Simulation summary

Within DFT (PBEsol), zinc sulfide (ZnS) (P6_3mc) (in the ZnSe lattice) is found to have a total (electronic + ionic) dielectric constant of 12. Experiment gives unstrained ZnS (sphalerite, F-43m) a static permittivity of 8.